Calculated properties

| Crystal | Space group | Case | Method | Remark | Result |
|---|---|---|---|---|---|
| clean (001) face of HfO2 in the monoclinic phase | - | surface O atom (bonded to 2 Hf; level with the adsorbate-free surface's top heavy atom) beside intact adsorbed SiMe3Cl, at a coverage of 0.95/nm² | PBEsol ΔSCF on r²SCAN+rVV10 geometries | its lab check passed, but had no case like this; the surface is metastable, as it has a lower form; at best metastable, as a reacted form is lower; a bond of the surface opens | O 1s binding energy (referenced to the vacuum level of the adsorbate-free surface, calibrated to one measured line) 535.11 eV; ΔE_B(O 1s) relative to the substrate line -1.08 eV |
| amorphous indium gallium zinc oxide with an atomic ratio of In:Ga:Zn = 2:1:1 | - | nearest metal to an H on metal at an O vacancy holding one H (charge -1; with two electrons trapped on metals) | r²SCAN | such values missed their lab check; a learned potential made the glass; most sites may ionize in a larger cell; some sites aren't minima in HSE06; some sites include a lasting rearrangement of the glass; most sites are probably less stable than at charge +1 | magnitude of the ⁷¹Ga quadrupole coupling constant C_Q, averaged over 10 sites where the metal is Ga 20.5 MHz; minimum absolute ⁷¹Ga quadrupolar coupling constant C_Q among 10 sites where that atom is Ga 13.6 MHz; largest absolute ⁷¹Ga NQCC (C_Q) across 10 sites where that atom is Ga 27.8 MHz; site-to-site variation (1σ) in the magnitude of the ⁷¹Ga nuclear quadrupole coupling constant C_Q among 10 gallium sites 5.4 MHz |
| Si(NHSiH3)F2-NHSiH3 + HO2⁻ (O-O intact) in aqueous solution, Si-N bond cleavage (silicon nitride cluster model) | - | with 3 extra explicit water molecules and 1 M etchant, via an associative route | ωB97M-V/C-PCM//B3LYP-D4 | this method missed its lab check | Gibbs free energy of association of the separated reactants into the reactant complex at 25 °C 16.2 kJ mol⁻¹; ΔG_TS1 relative to the sum of the isolated reactants (Si–O bond making, T = 25 °C) 25.3 kJ mol⁻¹; Gibbs free energy of the first intermediate (adduct) relative to the separated reactants at 25 °C -37.2 kJ mol⁻¹; ΔG of the second intermediate vs. separated reactants (adduct, 25 °C) 4.0 kJ mol⁻¹; free energy of the third transition state (Si-N bond breaking) with respect to the isolated reactants at 25 °C 14.0 kJ mol⁻¹; relative free energy of the product complex (PC) at 25 °C, with the sum of the isolated reactants set to zero -62.6 kJ mol⁻¹ |
| the reaction Cu(acac)2(g) + 2 AlH3(N(CH3)3)(g) → Cu(s) + 2 AlH2(acac)(g) + 2 N(CH3)3(g) + H2(g) | - | acac: acetylacetonate | r²SCAN+rVV10//rev-vdW-DF2 | this method missed its lab check, putting depositions too far uphill | reaction energy from total electronic energies -3.17 eV; ΔG_rxn (200 °C, each gas at 1 bar) -4.59 eV; ΔG_rxn (300 °C, each gas at 1 bar) -4.86 eV; ΔG_rxn (400 °C, each gas at 1 bar) -5.13 eV |
| clean (010) surface of β-Ga2O3 | - | N atom (bonded to O of the surface) of reacted NF3 (split into NO (with O from the slab, with no bond to the surface) and 3 × F (on Ga)), at a coverage of 0.73/nm² | PBEsol ΔSCF on r²SCAN+rVV10 geometries | its lab check passed, but had no case like this; the surface is metastable, as it has a lower form; other products may be lower; less sure, as electrons probably drifted into a level that the hole pulls down; functionals disagree widely | N 1s binding energy (referenced to the vacuum level of the adsorbate-free surface, calibrated to one measured line) 409.12 eV |
| bare rhodium (111) substrate | - | band of the Rh-H stretch of RhH bonded to 9 Rh and Si (one mode per cell) at the reacting site before the step SiH2Cl* → SiH2* + Cl* (earlier: SiH2Cl2 dissociates at its bond to Cl), 1.0 nm² supercell | r²SCAN+rVV10 | not checked against measurements | infrared intensity per cell for polarization perpendicular to the surface 3.9 km/mol |
| tetragonal tungsten disilicide (WSi2) | I4/mmm | nearest-neighbor V(W)–B(i) pair, in a hole beside the vacant site | RPBE + defect scattering theory | not checked against measurements; only the initial slope, as a whole at.% may add far less | orientationally averaged specific residual resistivity (dilute limit) 334 μΩ cm per at.% |
| Si2N2O | Cmc21 | Cu on Si's site, net spin 4 μB at charge +1 and 3 μB at charge 0 | HISS + one-dimensional multiphonon theory with HSE06 coupling | from an extrapolated curve; such values missed their lab check badly, and real capture can be far faster | direct non-radiative multiphonon capture cross-section for holes at 300 K, defect initially in charge state 0 2.4e-15 cm² |
| defect complex of W_Ga and H near the interface of amorphous HfO2 on amorphous InGaZnO4 | - | d_int = 6.1 Å (in a-InGaZnO4, from interface #1) | r²SCAN | one site in one model; one charge is only metastable; the glass itself may hold the carrier; includes a wider rearrangement of the stack; an unsure charge correction; not checked against measurements | defect level (+4/+2) above E_V of a-InGaZnO4 2.37 eV; defect level (+3/+2) above E_V of a-InGaZnO4 2.00 eV |
| 4H-SiC | P63mc | interstitial Au, 4H polytype, charge 0, spin 1/2, about C1 symmetry, nucleus: C with 4 Si at 1.83 to 1.90 Å, 1.83 Å from the atom with the most spin | DD-PBE0 on HSE06 geometries | this charge is never the stable one | ¹³C Fermi contact term a 30.3 MHz; dipolar part of the ¹³C hyperfine interaction, (A∥ − A_iso)/2 4.14 MHz; site spin magnetisation (Voronoi-cell integration) 0.045 electrons |
| gaseous AlMe2F | - | name: fluorodimethylaluminium | binary-encounter-Bethe (BEB) theory on G0W0 levels//ωB97X-D3(BJ) | not checked against measurements | 12 eV total electron ionisation (EI) cross-section 0.172 Å²; 15 eV total electron ionisation (EI) cross-section 0.910 Å²; 20 eV total electron ionisation (EI) cross-section 3.25 Å²; 30 eV total electron ionisation (EI) cross-section 6.61 Å²; 50 eV total electron ionisation (EI) cross-section 9.40 Å²; 70 eV total electron ionisation (EI) cross-section 10.1 Å² |
| V_Si near the interface of HfO2/SiO2 on Si0.75Ge0.25(001) strained to Si | - | Si0.75Ge0.25 side of interface 4 (lower (001) face, against SiO2), 7.3 Å deep, coordinated by 1 Ge + 3 Si | r²SCAN | one site in one model; a nearby site is lower; a lower state of another sort isn't counted; includes a wider rearrangement of the stack; not converged with the cell's size; the same calculation in HSE06 missed its lab check | effective Hubbard correlation energy U of the defect at charge -1 0.19 eV |
| TaF5* → TaF4* + F* on Ta-precovered, Si-terminated TaSi2(10-12) (17.7 Ta/nm²) | - | 1.53 nm² surface supercell | harmonic transition-state theory on r²SCAN+rVV10//rev-vdW-DF2 | the same calculation in rev-vdW-DF2 missed its lab check on clean surfaces' barriers; an adsorbed state may be short-lived; the layer has a lower arrangement that the search missed; the surface itself rearranges; a lower path, on which other bonds change too, may exist; may be too fast, as any rise to the separated fragments isn't counted | decadic logarithm of the forward rate coefficient in s⁻¹ at 200 °C 7.5; decadic logarithm of the forward rate coefficient in s⁻¹ at 300 °C 8.4; decadic logarithm of the forward rate coefficient in s⁻¹ at 400 °C 9.0 |
| a-In-Ga-O (cation ratio In:Ga = 1:5) | - | O atom (bonded to 1 In and 2 Ga; 2.94 Å from the defect) at an O vacancy holding one H (charge -1; as H on metal; the missing O was bonded to 1 In and 2 Ga; nearest metals Ga at 1.3 Å, Ga at 1.8 Å, In at 2.4 Å, Ga at 3.1 Å and Ga at 3.6 Å) | LAK on r²SCAN geometries | such values missed their lab check; a learned potential made the glass; the structure isn't a minimum in HSE06; it may ionize in a larger cell; metals trap two of the electrons, and in HSE06 such forms are almost never as stable as charge +1 | oxygen-17 quadrupolar coupling C_Q 4.68 MHz |
| (10-15)[1-210] symmetric tilt grain boundary in hcp Ru | - | tensile test normal to the boundary, 0 K, zero in-plane strain, 60-site bicrystal, min. width 2.7 Å, GB separation 12 Å, 450 eV cutoff, strain defined on the clean bicrystal length | r²SCAN | not fully relaxed | radius of the largest cavity at a strain of 18%, from its centre to the nearest nucleus 3.1 Å; largest lateral slip between neighbouring atoms at 18% strain 2.8 Å |
| reaction Mo((CH3)3CN)2(NH)* → Mo((CH3)3CNH)((CH3)3CN)N* on Mo/N-terminated β-Mo2N(001) | - | - | optB88-vdW//rev-vdW-DF2 | this method puts whole depositions too far uphill | reaction energy relative to isolated adsorbed species, without coadsorbate interactions 0.12 eV |
| reaction of F⁻ with the Si(SiH3)3–Br cluster model of halogen-etched Si that breaks the Si–Br bond in water | - | with 6 extra explicit water molecules and 1 M etchant, via an associative route | PBE0-D3(BJ)/SMD//B3LYP-D4 | this method missed its lab check; rough, as its top isn't a saddle | ΔG‡(25 °C, largest rise from reactants or any earlier minimum) 31.4 kJ mol⁻¹; log10(k_Eyring/s⁻¹) per bond at 25 °C with 1 mol/L etchant 7.3 |
| bare rutile GeO2(110) | - | ordered monolayer of the amine C6H7N (R-NH2 → RNH2*, R = phenyl) | rev-vdW-DF2 | this kind of calculation missed its lab check; sensitive to the slab's thickness; at one density or more, not every molecule is bonded to the surface | molecular areal density of lowest energy per molecule (candidates 2.8, 3.74 and 4.2) 2.80 molecules/nm² |
| a-Ga-Zn-O (cation ratio Ga:Zn = 5:1) | - | O atom (of a hydroxyl; neighbours Ga at 1.92 Å (which has 5 O), Ga at 1.94 Å (4 O); H at 0.988 Å; 0.99 Å from the defect) at an O vacancy holding two H (charge +2; as one H on metal and a hydroxyl; the missing O was bonded to 3 Ga; nearest metals Ga at 1.9 Å, Ga at 2.0 Å, Ga at 2.1 Å, Zn at 3.0 Å and Ga at 3.1 Å) | LAK ΔSCF on r²SCAN geometries | a learned potential made the glass; without the cell's charged background, about 0.2 eV higher per unit of positive charge | core-electron binding energy shift ΔCEBE of O 1s from the O mean in the defect-free film 1.30 eV |
| ZrO2 (polar orthorhombic, No. 29) doped with Ca and Mo on 6.25% and 6.25% of the cation sites respectively | - | mechanically free, single SQS configuration Zr28Ca2Mo2O64, uniform polarization flip, spacer layers turn polar and polar layers turn into spacers | GGA-PBEsol | the same calculation in r2SCAN+rVV10 missed its lab check; real films switch at far lower fields | E_c (intrinsic, max. path slope, forward) 7.1 MV/cm; ideal coercive field from the steepest point of the switching energy profile, backward 7.8 MV/cm |
| hydroxylated hexagonal (wurtzite) ZnO(10-10) with terminal OH at 3.0, bridging OH at 3.0 and H2O at 3.0 per nm² | - | N atom (in C6H18HfN3; bonded to 2 C and Hf; one of 3 alike) of the adsorbed product of the step O-H* + Hf(NMe2)4 → O-Hf(NMe2)3* + HNMe2, at a coverage of 0.75/nm² | PBEsol ΔSCF on r²SCAN+rVV10 geometries | not checked against measurements; the product may have lower forms | N 1s core-level shift with respect to N bound to 2 C and Hf in gas-phase Hf(NMe2)4 -1.07 eV |
| lead at the coincidence-lattice interface of copper (111) with the nitrogen-terminated (111) face of TiN | - | A = 0.66 nm² per solute, coincidence lattice of 4:3 surface meshes, azimuthal rotation 30°, TiN strained by -2.4% and -2.4% | GGA-PBEsol | the same calculation in r2SCAN missed its lab check; an idealized interface, with no sites tried inside the TiN | ΔW_sep per solute atom (Rice-Wang), solute on the TiN fracture surface, negative for embrittlement -3.72 eV |
| reaction Hf(MeCp)2* → Hf(cyclo[C(CH2)CHCHCHCH])(MeCp)* + H* on Si-terminated HfSi(210) (axes b < c < a) | - | - | harmonic transition-state theory on optB88-vdW//rev-vdW-DF2 | the same calculation in rev-vdW-DF2 missed its lab check on barriers; the barrier may be too low, as DFT didn't follow the whole path | decadic logarithm of the forward rate coefficient in s⁻¹ at 200 °C 3.9; decadic logarithm of the forward rate coefficient in s⁻¹ at 300 °C 5.5; decadic logarithm of the forward rate coefficient in s⁻¹ at 400 °C 6.6 |
| ordered Hf0.5Zr0.5O2 | Pc | S(O), polar orthorhombic phase, Hf and Zr in alternate (001) planes, charge -1, at a 3-fold site of O, C1 symmetry, atom: the defect's S, with 2 Zr, 2 Hf and 5 O as neighbours | r²SCAN | - | maximum eigenvalue of the atom's 3×3 on-site Hessian block (all other atoms frozen) 28.3 eV/Å²; on-site force constant along the intermediate principal axis (all other atoms fixed) 16.6 eV/Å²; on-site force constant along the softest direction (all other atoms fixed) 5.88 eV/Å² |
| fluorine-passivated Si(100)-2×1 surface with a single F on every dimer atom | - | Cl atom (bonded to Al; Cl-Al 2.07 Å) of intact adsorbed AlCl3, at a coverage of 0.85/nm² | HSE06 ΔSCF on r²SCAN+rVV10 geometries | its lab check passed, but had no case like this; at best metastable, as a reacted form is lower | Cl 2p3/2 binding energy (referenced to the vacuum level of the adsorbate-free surface, calibrated to one measured line) 205.16 eV |
| monoclinic IGZO (InGaZnO4) | P2/m | nearest-neighbor F(i)–W(In) pair, Ga and Zn ordered in rows, charge +1, spin 1/2, on the In site with 6 O at a mean 2.19 Å, about Cs symmetry, nucleus: In with 6 O at 2.14 to 2.24 Å, 3.31 Å from the atom with the most spin, mean of 2 alike | HSE | sensitive to the k-mesh | e²Qq/h of ¹¹⁵In 193 MHz; η 0.45; site spin magnetisation (Voronoi-cell integration) 0.020 electrons; site-projected net spin of s character (PAW sphere) 0.018 electrons; spin-up minus spin-down p occupation in the atom's PAW sphere 0.006 electrons; N_d↑ − N_d↓ in the atom's PAW sphere 0.001 electrons |
| hexagonal niobium disilicide (NbSi2) | P6222 | Rh diffusion via vacancies, substitutional on the Si site, paired with a Si vacancy, chemical potentials limited by the elemental phases or spontaneous vacancy formation, competing compounds neglected | optB86b-vdW on r²SCAN geometries | the same calculation in r2SCAN missed its lab check; diffusion in real samples may be far faster | Q with thermal equilibrium vacancies (Nb-rich limit) 2.08 eV; Q with thermal equilibrium vacancies (Si-rich limit) 2.88 eV |
| a parallel bilayer of MgCl2 on GaS in AbbA AbC stacking | - | sites lettered from the bottom, anions in capitals, strained to a common lattice | HSE06-D3(BJ) on r²SCAN+rVV10 geometries | not checked against measurements | potential step (top vacuum minus bottom vacuum) 32.3 mV |
| amorphous Ga-Zn oxide (Ga:Zn = 1:2) | - | Ga atom (bonded to 4 O; 3.19 Å from the defect) at an O vacancy holding two H (charge +2; as one H on metal and a hydroxyl; the missing O was bonded to 1 Ga and 3 Zn; nearest metals Ga at 1.7 Å, Zn at 2.1 Å, Zn at 2.3 Å, Zn at 2.9 Å and Ga at 3.4 Å) | r²SCAN | not checked against measurements; a learned potential made the glass; without the cell's charged background, about 0.2 eV higher per unit of positive charge; with the core hole its sign may differ | initial-state Ga 1s core-level binding energy shift relative to the Ga average in the defect-free film -0.27 eV; Ga 1s BE shift (initial state only, same atom, defective minus pristine) 0.09 eV |
| reaction ZrF* + H* → Zr* + HF* on Si-terminated ZrSi2(021) (axes c < a < b) | - | - | harmonic transition-state theory on optB88-vdW//rev-vdW-DF2 | the same calculation in rev-vdW-DF2 missed its lab check on barriers; the saddle is only one stage's, and another may be higher; DFT didn't follow the whole path | log₁₀(k_1/s⁻¹), forward step, per site with θ = 1 for each adsorbed reactant, T = 200 °C -15.7; log₁₀(k_1/s⁻¹), forward step, per site with θ = 1 for each adsorbed reactant, T = 300 °C -10.6; log₁₀(k_1/s⁻¹), forward step, per site with θ = 1 for each adsorbed reactant, T = 400 °C -7.0; base-10 logarithm of the per-site reverse rate constant in s⁻¹ at 300 °C and unit coverages 12.2 |
| tetragonal hafnium silicate (HfSiO4) | I41/amd | nearest-neighbor Ti(Hf)–La(Hf) pair, charge +1, spin 1, about C1 symmetry, nucleus: La with 8 O at 2.31 to 2.46 Å, part of the defect, 4.83 Å from the atom with the most spin | DD-PBE0 on HSE06 geometries | - | site spin magnetisation (Voronoi-cell integration) 0.007 electrons |
| wurtzite gallium nitride | P63mc | nearest-neighbor F(N)–Be(Ga) pair, charge +1, Cs symmetry, local vibrational mode: the 2nd highest of 5 | HSE06 at r²SCAN's lattice | may lie within the host's longitudinal optical band | harmonic vibrational frequency 786 cm⁻¹ |